Relaxed structures from a DFT study of these cases:
- Fe on In's site with added H near the interface of amorphous HfO2 on amorphous In2O3
- Fe on In's site near the interface of amorphous HfO2 on amorphous In2O3

They can include metastable forms and reference structures, such as a clean host or a free molecule. Learned potentials proposed many of the starting structures, and made any amorphous part.

A periodic cell (FeHf40In51O158, charge +4, net moment 1 μB), relaxed in r2SCAN:
250
Lattice="11 0 0 0 11 0 0 0 26.2338" pbc="T T T"
O 10.88 9.48 0.042
Hf 7.712 8.146 0.226
Hf 5.57 5.471 0.325
O 9.515 7.175 0.329
O 5.838 9.479 0.281
O 10.967 4.543 0.463
In 1.831 5.618 0.527
In 9.786 0.205 0.61
O 1.082 0.782 0.566
O 3.877 6.434 0.585
O 7.723 0.88 0.725
O 2.709 3.642 0.992
O 2.712 9.561 1.216
In 0.756 2.799 1.261
In 5.758 0.345 1.407
In 4.371 8.293 1.417
O 3.798 1.243 1.6
O 6.487 7.218 1.677
O 8.627 9.379 1.701
O 9.906 1.954 1.86
In 10.643 8.4 1.93
In 7.944 2.866 2.026
O 5.59 4.599 2.102
O 1.465 7.241 2.117
In 2.145 0.166 2.475
O 6.126 2.02 2.653
In 4.206 3.055 2.697
O 1.084 5.099 2.873
O 8.263 4.721 3.039
O 0.211 10.231 3.102
O 1.392 2.058 3.221
O 5.635 10.184 3.269
In 6.523 5.937 3.427
O 4.266 7.558 3.433
In 7.473 9.161 3.383
In 10.132 5.421 3.575
O 9.98 7.531 3.758
In 10.332 1.461 3.881
In 2.465 6.503 3.881
O 8.296 2 4.096
O 3.52 4.522 4.168
O 2.688 10.612 4.519
In 6.371 0.967 4.579
In 1.598 3.671 4.63
O 7.128 7.555 4.573
O 4.376 2.008 4.654
O 10.479 3.516 4.659
In 4.26 9.11 4.887
O 7.878 10.412 5.002
In 0.811 9.649 5.071
O 2.268 8.109 5.345
O 6.424 4.983 5.367
In 8.323 3.617 5.46
O 1.338 5.63 5.594
O 10.722 0.541 5.695
O 9.226 5.547 5.655
In 8.951 7.584 5.7
In 4.798 3.722 5.816
In 3.232 0.913 6.147
O 6.74 2.401 6.221
O 5.114 10.709 6.21
O 1.866 2.618 6.416
O 10.366 8.952 6.5
O 4.64 7.953 6.718
In 8.999 10.638 6.684
In 10.779 5.02 6.97
In 6.069 6.373 6.963
In 2.663 6.771 7.049
O 4.225 5.24 7.242
O 7.515 7.959 7.237
O 9.671 3.197 7.428
In 0.352 1.668 7.503
O 4.237 2.383 7.475
O 1.912 10.935 7.6
In 6.06 1.46 7.915
In 5.71 9.412 7.923
O 1.551 5.05 8.156
O 7.453 10.828 8.215
O 10.052 6.506 8.293
O 10.186 0.167 8.381
In 2.957 3.639 8.519
In 0.415 9.308 8.535
O 7.269 5.301 8.569
O 1.731 7.721 8.64
O 4.751 0.08 9.038
In 8.249 7.259 9.101
In 8.682 3.614 9.326
O 5.998 7.885 9.347
O 1.481 2.222 9.353
In 2.663 0.403 9.588
O 6.666 2.542 9.596
In 0.658 6.1 9.699
O 9.59 8.904 9.676
In 8.793 10.949 9.978
In 5.991 4.636 10.087
O 4.036 4.188 10.187
O 10.356 4.487 10.162
O 1.313 10.056 10.392
O 9.323 1.936 10.623
In 5.515 0.884 10.887
O 4.038 8.413 10.975
In 0.324 2.871 11.094
Fe 5.712 8.165 11.12
O 6.341 9.862 11.063
O 7.751 7.528 11.186
O 3.543 1.177 11.352
O 7.642 4.434 11.405
O 0.572 7.229 11.44
O 1.666 4.784 11.495
O 5.478 6.256 11.5
In 9.72 8.323 11.755
In 2.026 8.747 11.794
In 3.644 5.237 12.014
O 8.961 10.302 11.987
O 6.833 1.154 12.373
In 8.251 2.71 12.447
O 0.902 1.562 12.746
In 7.445 6.117 12.705
O 10.212 3.685 12.898
In 0.165 5.52 12.855
In 2.972 2.209 13.093
O 4.506 3.619 13.113
O 5.878 8.4 13.053
In 7.115 10.188 13.17
O 9.438 6.827 13.28
O 0.218 9.067 13.257
O 3.1 9.01 13.525
In 10.308 10.906 13.481
O 9.232 1.581 14.014
O 3.748 6.109 13.981
O 1.642 3.866 14.149
O 7.199 3.376 14.248
O 6.477 5.946 14.507
O 3.641 0.928 14.582
Hf 0.12 2.63 14.575
Hf 4.473 7.985 14.636
O 8.784 9.349 14.577
O 0.674 6.33 14.736
In 2.173 10.382 14.779
Hf 5.408 4.132 14.863
O 6.861 0.267 15.089
Hf 10.357 7.894 15.061
O 0.484 0.541 15.167
Hf 2.376 5.436 15.476
Hf 7.956 2.117 15.656
O 9.679 3.528 15.701
O 6.181 8.376 15.685
O 1.032 8.836 15.749
O 3.583 3.81 15.902
O 9.072 6.375 16.093
O 3.78 9.682 16.059
Hf 4.891 0.551 16.194
O 3.309 7.137 16.233
O 5.89 2.494 16.289
Hf 7.074 6.733 16.391
Hf 8.021 9.994 16.426
O 9.169 0.67 16.585
O 0.954 2.48 16.571
O 5.702 5.233 16.71
O 9.822 8.884 16.91
Hf 9.363 4.691 17.293
Hf 2.302 8.528 17.336
Hf 0.122 0.86 17.427
O 1.789 5.044 17.369
O 8.044 3.152 17.514
O 6.266 10.677 17.462
O 3.609 1.081 17.61
O 7.703 8.315 17.629
Hf 2.596 3.117 17.663
O 1.3 10.32 17.968
Hf 6.271 3.923 18.069
O 0.755 7.437 18.119
O 7.646 5.588 18.245
O 4.43 3.354 18.57
O 10.628 4.463 18.764
O 8.569 10.243 18.83
O 1.503 1.676 18.95
O 10.063 1.585 19.03
Hf 10.164 8.607 18.997
O 3.189 9.048 19.125
Hf 6.609 9.664 19.142
O 5.866 7.834 19.34
Hf 2.923 0.135 19.402
Hf 1.256 5.815 19.354
O 2.156 3.888 19.638
O 3.181 6.282 19.597
O 9.037 7.273 19.882
O 4.979 10.671 19.931
Hf 0.236 2.946 20.14
O 6.131 4.469 20.107
Hf 7.152 6.402 20.233
Hf 8.962 0.567 20.434
O 10.546 9.982 20.393
Hf 4.105 3.64 20.54
Hf 4.041 7.712 20.508
O 7.216 1.786 20.582
O 0.458 7.512 20.589
O 3.685 1.67 20.783
O 7.217 10.228 21.064
O 0.308 4.939 21.167
O 1.983 10.72 21.228
O 9.599 2.478 21.345
O 8.466 5.131 21.263
O 5.494 6.707 21.506
Hf 5.649 0.756 21.552
Hf 7.477 3.48 21.823
Hf 0.886 9.113 21.822
Hf 9.908 6.544 21.861
O 1.117 2.477 21.983
O 3.22 4.706 21.992
O 7.835 7.56 22.023
O 2.793 8.059 22.055
O 5.392 2.831 22.157
O 9.291 0.142 22.404
O 10.027 8.525 22.691
O 4.271 10.917 22.748
Hf 2.492 1.058 22.829
Hf 8.065 9.553 22.908
Hf 1.339 4.446 23.005
O 6.474 4.791 23.168
O 0.688 6.475 23.174
Hf 10.252 1.776 23.282
Hf 6.484 6.805 23.397
O 6.792 0.319 23.519
O 8.233 2.803 23.523
Hf 4.467 4.374 23.613
O 6.178 8.832 23.653
O 0.817 0.555 23.771
O 3.028 2.798 23.826
O 9.261 6.26 23.931
O 1.182 9.005 23.889
O 10.801 3.64 24.021
O 4.57 6.414 23.988
Hf 2.64 7.29 24.032
O 2.5 5.207 24.522
Hf 5.037 10.297 24.546
Hf 10.477 7.853 24.73
O 8.596 9.02 24.834
O 3.137 0.395 24.895
O 9.38 1.141 25.026
O 3.548 8.881 24.975
Hf 7.439 1.768 25.086
In 9.411 4.686 25.314
O 6.892 6.562 25.439
O 4.995 3.873 25.514
O 5.493 1.12 25.585
O 1.279 7.315 25.645
Hf 1.81 10.048 25.61
In 3.587 2.218 25.872
O 7.832 3.596 26.191

A periodic cell (FeHf40In51O158, charge +4, net moment 1 μB), relaxed in r2SCAN:
250
Lattice="11 0 0 0 11 0 0 0 26.2338" pbc="T T T"
O 10.88 9.49 0.048
Hf 7.713 8.163 0.227
Hf 5.593 5.463 0.339
O 9.514 7.182 0.322
O 5.84 9.485 0.284
O 10.981 4.554 0.459
In 1.843 5.631 0.515
In 9.787 0.219 0.6
O 1.087 0.786 0.575
O 3.9 6.432 0.596
O 7.725 0.898 0.722
O 2.716 3.651 0.997
O 2.725 9.56 1.222
In 0.763 2.811 1.269
In 5.768 0.346 1.414
In 4.386 8.293 1.427
O 3.805 1.245 1.606
O 6.52 7.232 1.706
O 8.633 9.397 1.7
O 9.913 1.963 1.857
In 10.642 8.405 1.935
In 7.951 2.87 2.033
O 5.604 4.603 2.12
O 1.457 7.231 2.125
In 2.155 0.164 2.482
O 6.134 2.022 2.658
In 4.214 3.053 2.702
O 1.079 5.097 2.88
O 8.268 4.712 3.075
O 0.227 10.224 3.116
O 1.399 2.057 3.225
O 5.665 10.175 3.275
O 4.278 7.55 3.44
In 7.497 9.128 3.389
In 6.529 5.937 3.452
In 10.136 5.434 3.602
O 9.923 7.542 3.75
In 10.343 1.45 3.876
In 2.474 6.498 3.882
O 8.308 1.976 4.092
O 3.524 4.511 4.171
O 2.712 10.599 4.519
In 6.393 0.946 4.575
In 1.597 3.673 4.634
O 7.104 7.557 4.622
O 4.396 1.99 4.656
O 10.477 3.509 4.658
In 4.288 9.095 4.904
O 7.896 10.38 5.021
In 0.831 9.651 5.087
O 6.44 4.961 5.385
O 2.285 8.103 5.351
In 8.337 3.606 5.454
O 1.325 5.633 5.587
O 10.733 0.537 5.694
O 9.233 5.553 5.679
In 8.933 7.587 5.733
In 4.811 3.696 5.816
In 3.253 0.899 6.144
O 6.765 2.372 6.222
O 5.143 10.692 6.229
O 1.894 2.611 6.405
O 10.371 8.942 6.506
O 4.653 7.927 6.738
In 9.014 10.638 6.696
In 10.783 5.028 6.996
In 6.069 6.329 6.999
In 2.673 6.758 7.047
O 4.224 5.213 7.218
O 7.496 7.932 7.309
O 9.682 3.187 7.416
In 0.373 1.675 7.487
O 4.256 2.359 7.492
O 1.922 10.924 7.578
In 6.072 1.397 7.888
In 5.726 9.35 7.966
O 1.573 5.054 8.143
O 10.079 6.519 8.322
O 7.474 10.783 8.266
O 10.221 0.163 8.373
In 2.986 3.647 8.52
In 0.433 9.287 8.535
O 7.287 5.267 8.584
O 1.758 7.716 8.64
O 4.755 0.022 9.021
In 8.271 7.217 9.141
O 1.5 2.23 9.331
In 8.72 3.594 9.324
O 5.879 7.793 9.424
In 2.666 0.418 9.559
O 6.667 2.477 9.588
In 0.716 6.092 9.722
O 9.614 8.904 9.688
In 8.872 10.95 9.99
In 6.023 4.536 10.104
O 10.424 4.456 10.098
O 4.036 4.317 10.155
O 1.363 10.042 10.378
O 9.373 1.917 10.619
In 5.517 0.848 10.844
In 0.366 2.888 11.097
O 7.774 7.518 11.202
O 3.87 7.714 11.239
Fe 5.651 7.972 11.208
O 5.986 9.717 11.17
O 3.568 1.239 11.285
O 7.747 4.363 11.338
O 1.709 4.819 11.505
O 0.572 7.229 11.452
O 5.69 6.108 11.588
In 9.742 8.318 11.766
In 2.04 8.729 11.796
In 3.675 5.44 11.969
O 8.881 10.254 12
O 6.856 1.062 12.304
In 8.26 2.642 12.414
In 7.584 6.016 12.709
O 0.996 1.664 12.752
O 10.204 3.706 12.88
In 0.233 5.513 12.901
In 3.022 2.281 13.033
O 4.493 3.718 13.063
O 5.88 8.261 13.12
In 7.017 10.111 13.162
O 9.49 6.817 13.3
O 0.202 9.087 13.261
O 3.115 9.104 13.513
In 10.148 10.814 13.628
O 9.233 1.595 13.997
O 3.866 6.109 14.069
O 7.141 3.303 14.17
O 1.583 3.983 14.186
Hf 0.126 2.652 14.544
O 6.675 5.859 14.543
O 3.645 0.995 14.558
O 8.749 9.331 14.595
O 0.741 6.42 14.743
Hf 4.423 8.043 14.685
In 2.157 10.46 14.74
Hf 5.402 4.184 14.822
O 6.834 0.26 15.069
Hf 10.373 7.889 15.094
O 0.454 0.574 15.151
Hf 2.404 5.463 15.502
Hf 7.936 2.147 15.636
O 9.65 3.539 15.676
O 6.144 8.363 15.704
O 1.009 8.918 15.75
O 3.58 3.818 15.893
O 9.126 6.401 16.133
O 3.748 9.746 16.056
Hf 4.871 0.602 16.181
O 5.881 2.531 16.274
O 3.271 7.203 16.26
Hf 7.088 6.739 16.385
Hf 7.991 10.021 16.441
O 9.147 0.69 16.56
O 0.941 2.505 16.559
O 5.667 5.285 16.699
O 9.819 8.934 16.916
Hf 9.362 4.695 17.286
Hf 2.265 8.595 17.34
Hf 0.098 0.897 17.423
O 1.793 5.07 17.379
O 8.019 3.175 17.495
O 6.241 10.702 17.456
O 3.591 1.113 17.608
O 7.713 8.336 17.628
Hf 2.584 3.137 17.662
Hf 6.246 3.96 18.044
O 1.27 10.366 17.992
O 0.74 7.471 18.116
O 7.639 5.605 18.23
O 4.416 3.38 18.567
O 10.626 4.485 18.761
O 8.544 10.284 18.824
O 1.487 1.712 18.947
O 10.044 1.618 19.023
Hf 10.142 8.633 18.997
O 3.172 9.085 19.129
Hf 6.589 9.695 19.144
O 5.858 7.863 19.336
Hf 2.908 0.172 19.408
Hf 1.249 5.845 19.353
O 2.148 3.916 19.643
O 3.173 6.306 19.608
O 9.025 7.293 19.885
O 4.966 10.703 19.933
Hf 0.227 2.975 20.142
O 6.119 4.497 20.095
Hf 7.14 6.425 20.227
Hf 8.948 0.595 20.435
O 10.522 10.006 20.395
Hf 4.095 3.671 20.537
Hf 4.032 7.743 20.504
O 7.205 1.81 20.588
O 0.447 7.54 20.589
O 3.673 1.7 20.785
O 7.204 10.252 21.066
O 0.297 4.967 21.167
O 1.965 10.752 21.228
O 9.589 2.503 21.343
O 8.453 5.157 21.262
O 5.487 6.734 21.501
Hf 5.637 0.784 21.555
Hf 7.465 3.506 21.824
Hf 0.873 9.141 21.821
Hf 9.895 6.569 21.861
O 1.108 2.507 21.986
O 3.209 4.727 21.997
O 7.827 7.584 22.026
O 2.783 8.09 22.05
O 5.381 2.86 22.156
O 9.278 0.17 22.406
O 10.02 8.549 22.693
Hf 2.479 1.082 22.835
O 4.261 10.94 22.751
Hf 8.058 9.577 22.909
Hf 1.327 4.471 23.006
O 6.464 4.815 23.171
O 0.681 6.501 23.177
Hf 10.242 1.804 23.281
Hf 6.472 6.828 23.395
O 6.782 0.344 23.524
O 8.219 2.826 23.522
Hf 4.457 4.395 23.616
O 6.175 8.855 23.655
O 0.803 0.584 23.769
O 3.024 2.816 23.835
O 9.255 6.283 23.932
O 1.178 9.031 23.889
O 10.787 3.67 24.019
O 4.556 6.438 23.972
Hf 2.635 7.314 24.022
O 2.493 5.229 24.525
Hf 5.031 10.317 24.546
Hf 10.477 7.873 24.728
O 8.597 9.044 24.837
O 3.126 0.407 24.899
O 9.373 1.172 25.028
O 3.549 8.895 24.972
Hf 7.43 1.793 25.088
In 9.411 4.718 25.328
O 6.878 6.587 25.444
O 4.997 3.886 25.515
O 5.489 1.132 25.593
O 1.287 7.344 25.648
Hf 1.815 10.049 25.625
In 3.586 2.226 25.878
O 7.822 3.63 26.203

A periodic cell (FeHf40In51O158, charge +4, net moment 1 μB), relaxed in r2SCAN:
250
Lattice="11 0 0 0 11 0 0 0 26.2338" pbc="T T T"
O 10.866 9.472 0.034
Hf 7.697 8.148 0.227
Hf 5.49 5.497 0.282
O 9.501 7.177 0.33
O 5.824 9.48 0.262
O 1.075 0.776 0.546
O 10.933 4.532 0.463
In 9.771 0.191 0.599
In 1.787 5.616 0.573
O 3.813 6.464 0.607
O 7.713 0.861 0.712
O 2.687 3.636 0.983
In 0.738 2.783 1.238
O 2.696 9.562 1.211
In 5.747 0.346 1.39
In 4.363 8.312 1.442
O 3.788 1.24 1.588
O 6.451 7.264 1.694
O 8.611 9.377 1.704
O 9.893 1.938 1.844
In 10.619 8.409 1.932
In 7.937 2.86 2.004
O 5.559 4.62 2.06
O 1.453 7.292 2.139
In 2.134 0.165 2.469
O 6.114 2.028 2.634
In 4.196 3.062 2.676
O 1.076 5.126 2.854
O 8.246 4.718 3.015
O 0.193 10.241 3.103
O 1.377 2.056 3.205
O 5.614 10.182 3.252
In 6.506 5.929 3.404
In 7.44 9.14 3.379
O 4.245 7.561 3.452
In 10.114 5.418 3.559
O 9.957 7.526 3.753
In 10.32 1.448 3.867
In 2.448 6.509 3.892
O 8.284 1.991 4.08
O 3.504 4.517 4.154
O 2.671 10.611 4.514
In 6.36 0.965 4.563
O 4.366 2.003 4.639
O 10.464 3.513 4.625
In 1.582 3.669 4.612
O 7.111 7.535 4.579
In 4.239 9.11 4.9
O 7.857 10.4 4.996
In 0.796 9.652 5.072
O 6.413 4.969 5.348
In 8.314 3.607 5.446
O 2.25 8.111 5.365
O 9.216 5.538 5.649
O 1.325 5.622 5.589
O 10.707 0.543 5.691
In 8.941 7.577 5.698
In 4.782 3.717 5.801
In 3.219 0.916 6.138
O 6.731 2.391 6.212
O 5.098 10.707 6.203
O 1.852 2.617 6.402
O 10.351 8.951 6.497
O 4.633 7.95 6.729
In 8.986 10.638 6.676
In 6.065 6.365 6.939
In 10.767 5.017 6.968
In 2.65 6.767 7.059
O 4.215 5.238 7.224
O 7.504 7.953 7.24
O 9.661 3.188 7.41
In 0.347 1.663 7.501
O 4.226 2.382 7.469
O 1.908 10.938 7.598
In 6.051 1.463 7.912
In 5.71 9.416 7.911
O 1.54 5.052 8.156
O 7.447 10.831 8.21
O 10.05 6.514 8.282
O 10.179 0.158 8.378
In 2.95 3.643 8.514
In 0.41 9.305 8.541
O 7.257 5.306 8.57
O 1.724 7.715 8.657
O 4.754 0.078 9.04
In 8.252 7.253 9.103
O 1.476 2.226 9.348
In 8.663 3.591 9.307
O 6.006 7.903 9.353
In 2.665 0.411 9.588
O 6.658 2.552 9.59
In 0.639 6.091 9.708
O 9.592 8.894 9.692
In 8.792 10.938 9.98
O 10.327 4.477 10.132
In 5.989 4.647 10.103
O 4.024 4.236 10.171
O 1.321 10.059 10.391
O 9.314 1.932 10.623
In 5.526 0.875 10.891
O 4.067 8.451 10.991
In 0.318 2.888 11.092
Fe 5.734 8.175 11.112
O 6.378 9.874 11.072
O 7.743 7.526 11.19
O 3.558 1.224 11.333
O 7.62 4.441 11.435
O 1.627 4.772 11.488
O 5.47 6.284 11.502
O 0.569 7.222 11.454
In 9.714 8.316 11.781
In 2.018 8.747 11.801
In 3.61 5.273 11.988
O 8.983 10.308 11.991
O 6.827 1.178 12.389
In 8.265 2.718 12.454
O 0.915 1.573 12.748
In 7.425 6.129 12.728
O 10.216 3.691 12.901
In 0.158 5.534 12.897
In 2.982 2.231 13.084
O 4.483 3.689 13.128
O 5.921 8.425 13.092
In 7.153 10.216 13.188
O 9.419 6.832 13.304
O 0.251 9.061 13.263
O 3.153 9.108 13.476
In 10.337 10.903 13.482
O 3.518 6.284 13.848
O 9.258 1.579 14.017
O 1.645 3.88 14.151
O 7.244 3.391 14.275
O 6.32 5.967 14.481
O 3.675 0.961 14.577
Hf 0.135 2.628 14.577
Hf 4.44 8.004 14.568
O 8.875 9.402 14.581
O 0.622 6.294 14.814
In 2.226 10.41 14.799
Hf 5.432 4.065 14.884
O 6.92 0.26 15.092
Hf 10.423 7.963 15.119
O 0.511 0.53 15.172
Hf 2.378 5.451 15.467
O 6.354 8.408 15.526
Hf 7.991 2.084 15.67
O 9.697 3.518 15.711
O 1.19 8.796 15.713
O 3.589 3.821 15.887
O 3.884 9.649 16.023
O 9.033 6.346 16.106
Hf 4.928 0.551 16.198
O 3.438 7.095 16.24
O 5.915 2.468 16.288
Hf 7.076 6.659 16.366
Hf 8.086 9.961 16.459
O 9.207 0.665 16.607
O 0.969 2.469 16.569
O 5.739 5.152 16.707
O 9.825 8.848 16.918
Hf 9.368 4.67 17.299
Hf 2.378 8.49 17.333
Hf 0.162 0.826 17.416
O 1.81 5.038 17.367
O 8.07 3.122 17.533
O 7.236 8.326 17.515
O 6.314 10.771 17.465
O 3.601 1.062 17.579
Hf 2.608 3.106 17.651
O 1.363 10.286 17.955
Hf 6.297 3.875 18.099
O 0.823 7.419 18.108
O 7.634 5.572 18.248
O 4.439 3.322 18.571
O 10.641 4.441 18.761
O 8.534 10.117 18.792
O 1.51 1.651 18.941
O 10.075 1.53 19.019
Hf 10.212 8.586 18.962
Hf 6.534 9.671 19.125
O 3.238 9.009 19.152
Hf 1.27 5.787 19.349
Hf 2.923 0.113 19.398
O 5.839 7.861 19.523
O 2.153 3.86 19.628
O 3.204 6.219 19.621
O 9.017 7.274 19.801
O 4.966 10.749 19.892
Hf 0.233 2.913 20.13
O 6.134 4.453 20.113
Hf 7.143 6.396 20.242
Hf 8.951 0.521 20.402
O 10.546 9.972 20.368
Hf 4.092 3.639 20.537
O 7.213 1.778 20.556
O 0.457 7.493 20.586
Hf 4.033 7.642 20.578
O 3.648 1.676 20.809
O 7.197 10.223 21.036
O 0.309 4.92 21.161
O 1.985 10.685 21.218
O 9.589 2.446 21.318
O 8.467 5.122 21.262
Hf 5.641 0.764 21.544
O 5.468 6.596 21.579
Hf 7.482 3.462 21.811
Hf 0.874 9.098 21.828
Hf 9.906 6.529 21.85
O 1.099 2.454 21.978
O 3.206 4.692 21.999
O 7.824 7.544 21.995
O 5.393 2.824 22.146
O 2.766 8.017 22.1
O 9.276 0.116 22.37
O 10.012 8.509 22.677
O 4.268 10.891 22.726
Hf 2.494 1.042 22.811
Hf 8.04 9.535 22.887
Hf 1.325 4.426 23.008
O 6.498 4.742 23.213
O 0.636 6.439 23.195
Hf 10.244 1.744 23.258
Hf 6.523 6.757 23.415
O 6.782 0.287 23.501
O 8.237 2.754 23.495
Hf 4.468 4.357 23.61
O 6.163 8.791 23.637
O 0.811 0.513 23.74
O 3.022 2.78 23.817
O 9.197 6.251 23.916
O 1.16 8.969 23.899
O 10.785 3.608 24.016
O 4.603 6.371 24.09
Hf 2.633 7.261 24.073
O 2.488 5.188 24.518
Hf 5.03 10.272 24.53
Hf 10.455 7.834 24.728
O 8.572 8.999 24.817
O 3.13 0.378 24.874
O 9.372 1.094 25
O 3.532 8.867 24.977
Hf 7.436 1.741 25.07
In 9.393 4.666 25.291
O 4.969 3.855 25.518
O 6.896 6.542 25.473
O 5.484 1.105 25.56
Hf 1.795 10.044 25.596
O 1.249 7.284 25.653
In 3.57 2.202 25.861
O 7.846 3.547 26.162

A periodic cell (FeHf40In51O158, charge +4, net moment 1 μB), relaxed in r2SCAN:
250
Lattice="11 0 0 0 11 0 0 0 26.2338" pbc="T T T"
O 10.907 9.515 0.024
Hf 5.402 5.462 0.163
O 9.534 7.198 0.301
Hf 7.747 8.21 0.272
O 5.846 9.487 0.279
O 1.112 0.874 0.548
O 10.951 4.593 0.493
In 9.817 0.231 0.646
O 3.807 6.513 0.596
O 7.739 0.903 0.765
In 1.732 5.749 0.756
O 2.741 3.728 0.992
O 2.804 9.743 1.121
In 0.796 2.89 1.337
In 5.765 0.373 1.425
In 4.322 8.359 1.406
O 3.838 1.339 1.631
O 8.699 9.431 1.729
O 9.945 1.987 1.893
O 6.659 7.484 1.928
In 10.693 8.424 1.94
In 7.981 2.847 2.001
O 5.607 4.68 1.978
O 1.464 7.38 2.165
In 2.163 0.214 2.449
O 6.171 2.061 2.705
In 4.286 3.126 2.728
O 8.376 4.724 2.88
O 1.117 4.889 2.945
O 0.217 10.29 3.104
O 1.411 2.036 3.268
In 6.669 5.867 3.329
O 5.668 10.211 3.278
O 4.223 7.59 3.388
In 7.428 9.028 3.368
In 10.19 5.37 3.582
O 9.93 7.496 3.74
In 2.4 6.541 3.824
In 10.373 1.471 3.905
O 8.339 1.987 4.173
O 3.639 4.525 4.258
O 2.693 10.645 4.503
In 6.427 0.926 4.608
In 1.704 3.649 4.636
O 4.429 1.984 4.716
O 7.117 7.423 4.725
O 10.541 3.509 4.832
In 4.225 9.126 4.804
In 0.828 9.673 5.042
O 7.902 10.29 5.011
O 6.527 4.801 5.247
O 2.263 8.142 5.352
In 8.389 3.526 5.613
O 1.475 5.634 5.626
O 10.764 0.553 5.721
O 9.239 5.543 5.675
In 9.057 7.598 5.689
In 4.916 3.625 5.923
O 5.127 10.635 6.144
In 3.267 0.878 6.157
O 6.78 2.269 6.367
O 1.934 2.648 6.482
O 10.405 8.978 6.504
In 6.262 6.423 6.585
O 4.675 7.849 6.581
In 9.031 10.649 6.675
In 10.883 4.957 6.896
In 2.743 6.789 7.027
O 7.514 8.036 7.334
In 0.401 1.669 7.517
O 9.716 3.214 7.51
O 4.606 5.158 7.469
O 4.245 2.244 7.597
O 1.977 10.947 7.647
In 5.752 9.349 7.757
In 6.054 1.313 8.099
O 10.281 6.543 8.144
O 1.704 5.063 8.17
O 7.524 10.774 8.265
O 10.242 0.185 8.367
O 7.487 5.396 8.392
In 0.548 9.37 8.529
In 2.931 3.515 8.556
O 1.838 7.751 8.621
In 8.542 7.233 8.994
O 4.84 10.769 9.05
O 5.438 7.594 9.19
O 1.492 2.174 9.399
O 6.588 2.807 9.437
In 8.642 3.701 9.364
In 5.814 4.95 9.465
In 2.88 0.369 9.629
In 0.752 6.123 9.672
O 9.731 8.959 9.672
In 8.887 0.005 9.952
O 4.154 4.026 10.243
O 10.318 4.597 10.206
O 1.475 10.064 10.41
O 9.341 1.992 10.599
Fe 4.854 7.732 10.71
O 7.959 7.337 10.965
In 0.32 2.91 11.068
O 3.272 7.286 11.089
In 5.39 2.397 11.249
O 3.597 1.367 11.35
O 7.396 4.307 11.351
O 5.485 6.209 11.367
O 0.449 7.181 11.424
O 1.631 4.71 11.502
O 5.384 9.011 11.667
In 9.639 8.303 11.753
In 1.84 8.713 11.889
O 6.849 1.17 12.025
In 3.576 5.224 12.011
O 8.876 10.3 11.954
In 8.301 2.731 12.443
In 7.48 6.061 12.533
O 0.801 1.538 12.736
In 0.07 5.55 12.829
O 10.184 3.694 12.908
O 5.91 8.78 12.949
O 4.536 3.52 12.989
In 2.843 2.179 13.158
O 0.174 9.064 13.241
O 9.374 6.86 13.33
In 7.204 10.514 13.262
O 3.138 9.028 13.464
In 10.322 10.916 13.455
O 9.177 1.547 14.008
O 3.829 6.011 14.014
O 7.109 3.264 14.191
O 1.623 3.788 14.154
O 6.564 5.885 14.368
O 3.633 0.911 14.587
Hf 0.055 2.618 14.609
O 8.826 9.449 14.595
O 0.681 6.315 14.693
Hf 4.354 7.998 14.748
Hf 5.404 4.187 14.817
In 2.194 10.365 14.819
O 6.853 0.343 15.123
Hf 10.382 7.954 15.127
O 0.481 0.523 15.16
O 6.178 8.343 15.376
Hf 2.352 5.398 15.476
Hf 7.931 2.158 15.706
O 9.608 3.576 15.677
O 1.165 8.758 15.692
O 3.575 3.785 15.85
O 9.111 6.445 16.139
O 3.81 9.651 16.085
Hf 4.89 0.597 16.232
O 5.876 2.542 16.31
Hf 7.097 6.793 16.316
O 3.314 7.093 16.262
Hf 8.076 9.997 16.494
O 9.157 0.738 16.604
O 0.876 2.469 16.582
O 5.713 5.288 16.61
O 9.879 8.997 16.901
Hf 9.331 4.729 17.316
O 1.763 5.014 17.344
Hf 0.105 0.81 17.437
Hf 2.283 8.494 17.396
O 8.019 3.187 17.546
O 6.262 10.739 17.452
O 3.582 1.1 17.607
O 7.394 8.338 17.566
Hf 2.557 3.082 17.663
O 1.374 10.305 17.926
Hf 6.234 3.984 18.029
O 0.73 7.405 18.107
O 7.606 5.623 18.208
O 4.389 3.41 18.523
O 10.6 4.451 18.764
O 8.528 10.196 18.79
O 1.475 1.639 18.938
O 10.046 1.545 19.028
Hf 10.121 8.589 18.951
Hf 6.552 9.624 19.105
O 3.163 8.994 19.203
Hf 2.905 0.097 19.424
Hf 1.229 5.785 19.373
O 5.797 7.83 19.494
O 2.117 3.852 19.614
O 3.163 6.234 19.588
O 8.989 7.262 19.836
O 4.955 10.703 19.877
Hf 0.208 2.915 20.143
O 6.107 4.471 20.073
Hf 7.111 6.398 20.26
O 10.538 9.952 20.34
Hf 8.93 0.536 20.42
Hf 4.086 3.627 20.508
O 7.203 1.763 20.566
O 0.436 7.467 20.593
Hf 4.019 7.613 20.594
O 3.646 1.661 20.773
O 7.194 10.201 21.027
O 0.297 4.914 21.159
O 1.959 10.691 21.231
O 9.57 2.455 21.33
O 8.445 5.113 21.256
Hf 5.63 0.737 21.523
O 5.466 6.61 21.625
Hf 7.473 3.449 21.813
Hf 0.863 9.076 21.814
O 3.194 4.689 21.939
Hf 9.869 6.529 21.862
O 1.076 2.443 21.982
O 7.811 7.548 21.998
O 5.376 2.83 22.11
O 2.745 7.975 22.111
O 9.29 0.113 22.377
O 10.003 8.513 22.67
O 4.262 10.883 22.717
Hf 2.493 1.053 22.824
Hf 8.031 9.541 22.897
Hf 1.306 4.43 23.014
O 6.507 4.735 23.212
O 0.544 6.417 23.232
Hf 10.232 1.748 23.285
O 6.77 0.278 23.486
O 8.217 2.712 23.481
Hf 6.607 6.736 23.484
Hf 4.449 4.369 23.552
O 6.182 8.771 23.672
O 0.827 0.538 23.799
O 2.993 2.806 23.797
O 9.072 6.28 23.922
O 1.168 8.979 23.882
O 10.756 3.628 24.022
Hf 2.65 7.277 24.107
O 4.676 6.341 24.187
O 2.532 5.213 24.426
Hf 5.054 10.284 24.535
Hf 10.463 7.862 24.727
O 3.167 0.43 24.85
O 8.592 9.035 24.826
O 9.37 1.087 25.023
O 3.543 8.895 24.965
Hf 7.444 1.756 25.096
In 9.414 4.73 25.337
O 4.981 3.792 25.439
O 5.512 1.09 25.591
O 6.878 6.578 25.601
O 1.256 7.28 25.633
Hf 1.797 10.121 25.562
In 3.55 2.229 25.884
O 7.877 3.545 26.143
